First-principles data

1. HfO2 in Pca21, Sc on Hf's site next to Zr on Hf's site, charge 0, spin 1/2, about C1 symmetry, nucleus: Hf with 7 O at 2.03 to 2.24 Å, 2.24 Å from the atom with the most spin: hybrid DFT (HSE06) (remark: the electron may be partly the host's own; the isotropic part lacks core polarization) ¹⁷⁷Hf principal hyperfine coupling constant (smallest in magnitude) -14.9 MHz, hafnium-177 hyperfine interaction tensor eigenvalue with the middle absolute value -15.7 MHz, ¹⁷⁷Hf HFC principal value Aii (greatest in magnitude) -16.1 MHz
2. polar orthorhombic (Pca21) Hf0.5Zr0.5O2 with Ti on 12.5% of the cation sites, clamped to the polar phase's (001) plane at +2% biaxial strain, in its own lowest orientation, one quasi-random Hf14Zr14Ti4O64 cell: DFT (PBEsol) (remark: not checked against measurements) computed band gap Eg (counting any defect levels) 3.01 eV
3. W in Im-3m, randomly placed Ag atoms on W sites, 3.0 for every 100 atomic sites of the perfect crystal: DFT (PBEsol) ρ 19.4 g/cm^3, volumetric strain with respect to the ideal crystal with an equal number of sites (error bar of at least 0.5 percentage points) 0.1 %
4. the aqueous cleavage of the Si-Ge bond of SiH2(GeH3)-GeH3 (a cluster model of SiGe) by F⁻ with NH4⁺, 3 further explicit waters, etchant at 1 mol/L, its parts already together, associative path: r2SCAN-D4/SMD//B3LYP-D4 (remark: this method missed its lab check) Gibbs energy ΔG of the post-reactive complex relative to the reactants at infinite separation (25 °C) -2.6 kJ/mol